First-principles data

According to r²SCAN+rVV10, C12H11N3O7 (P-1) has a first-neighbor distance r(H–O) of 1.07 Å, a first-neighbor distance r(C–H) of 1.08 Å, a first-neighbor distance r(O–N) of 1.23 Å, a first-neighbor distance r(C–O) of 1.31 Å and a smallest carbon–carbon separation d_min of 1.37 Å.
At the DFT (r2SCAN) level, Y4GeCBi (Cmcm) shows a first-neighbor distance r(Y–C) of 2.39 Å, a first-neighbor distance r(Y–Ge) of 3.05 Å and a first-neighbor distance r(Y–Bi) of 3.09 Å.
At the r²SCAN+rVV10 level, ThAg2Rb2Se4 (C2/m) shows a first-neighbor distance r(Ag–Se) of 2.67 Å, a first-neighbor distance r(Th–Se) of 2.92 Å and a first-neighbor distance r(Rb–Se) of 3.44 Å.
At the r²SCAN+rVV10 level, C8H4Cu2IN5 (C2/c) shows a first-neighbor distance r(C–H) of 1.08 Å, a first-neighbor distance r(C–N) of 1.16 Å, a smallest nitrogen–nitrogen separation d_min of 1.31 Å, a smallest carbon–carbon separation d_min of 1.39 Å, a first-neighbor distance r(Cu–N) of 1.88 Å and a first-neighbor distance r(Cu–I) of 2.61 Å.
According to DFT (r2SCAN), Ni9Fe2Ta (P4/mmm) has a first-neighbor distance r(Fe–Ni) of 2.46 Å, a smallest nickel–nickel separation d_min of 2.49 Å and a first-neighbor distance r(Ta–Ni) of 2.52 Å.
At the DFT (r2SCAN) level, ZnCaOS (Pca2_1) shows a first-neighbor distance r(Zn–O) of 1.93 Å, a first-neighbor distance r(Ca–O) of 2.27 Å and a first-neighbor distance r(Zn–S) of 2.40 Å.
According to DFT (r2SCAN), In2Pt6H (Fm-3m) has a first-neighbor distance r(Pt–H) of 2.04 Å and a first-neighbor distance r(Pt–In) of 2.86 Å.
At the DFT (r2SCAN) level, orthorhombic ZnSb (Pbca) shows a first-neighbor distance r(Zn–Sb) of 2.66 Å and a smallest zinc–zinc separation d_min of 2.66 Å.
According to r²SCAN+U, NpZn3Cs2F12 (R-3m) has a first-neighbor distance r(Zn–F) of 1.97 Å, a first-neighbor distance r(Np–F) of 2.18 Å and a first-neighbor distance r(Cs–F) of 3.20 Å.
According to r²SCAN+rVV10, SnDyCsI6 (P312) has a first-neighbor distance r(Dy–I) of 3.03 Å, a first-neighbor distance r(Sn–I) of 3.16 Å and a first-neighbor distance r(Cs–I) of 3.75 Å.
At the DFT (r2SCAN) level, Ir2CoNb (Cmcm) shows a smallest iridium–iridium separation d_min of 2.65 Å, a first-neighbor distance r(Co–Ir) of 2.66 Å and a first-neighbor distance r(Nb–Ir) of 2.67 Å.
According to DFT (r2SCAN), Sc6Pd5 (Cmmm) has a first-neighbor distance r(Sc–Pd) of 2.81 Å.
At the DFT (r2SCAN) level, NpSr2O4 (Pbam) shows a first-neighbor distance r(Np–O) of 2.19 Å and a first-neighbor distance r(Sr–O) of 2.49 Å.
According to r²SCAN+rVV10, Rb3La2YS6 (C2/m) has a first-neighbor distance r(Y–S) of 2.79 Å, a first-neighbor distance r(La–S) of 2.90 Å and a first-neighbor distance r(Rb–S) of 3.31 Å.
According to r²SCAN+U+rVV10, Tl2Mn(SO4)2·6H2O (P21/c) has a first-neighbor distance r(H–O) of 0.98 Å, a first-neighbor distance r(S–O) of 1.48 Å, a first-neighbor distance r(Mn–O) of 2.15 Å and a first-neighbor distance r(Tl–O) of 2.76 Å.
At the DFT (r2SCAN) level, URhGe (Pnma) shows a first-neighbor distance r(Rh–Ge) of 2.55 Å and a first-neighbor distance r(U–Rh) of 2.83 Å.